Calculated properties

## Fe_2 on bare wz-ZnO(10-10)
r2SCAN+rVV10 results
remark: this method missed its lab check; reactions weren't searched for, so a lower one may exist
energy difference E(surface bonds broken) − E(lowest intact form): -0.57 eV